DFT results

With r²SCAN with HSE06 band edges, we obtain for C49-TiSi2 on top of CdSe (10-10) (remark: this method failed a lab check: a barrier's change between two contacts on one III–V crystal; this method failed a lab check: a barrier's change between two nitrides or other such compounds on Si or Ge) an electron injection barrier of -0.0433 eV and a hole injection barrier of 1.46 eV.
Calculations on I4/mcm Nb5Si3(101) on P63mc AlN(11-20) with r²SCAN+rVV10 with HSE06 band edges (remark: this method failed a lab check: a barrier's change between two metals on one substrate) yield an electron injection barrier of 2.66 eV and a hole injection barrier of 2.99 eV.
Calculations on cubic BaZrO3 (110) contacted by hexagonal PdTe (10-10) with r²SCAN+rVV10 with HSE06 band edges (remark: this method failed a lab check: a barrier's change between two metals on one substrate) yield an electron injection barrier of 3.12 eV and a hole injection barrier of 1.56 eV.
With r²SCAN+rVV10 with HSE06 band edges, we obtain for scheelite-type CaWO4 (001) contacted by cubic Ir (100) (remark: this method failed a lab check: a barrier's change between two metals on one substrate) an electron injection barrier of 1.70 eV and a hole injection barrier of 3.89 eV.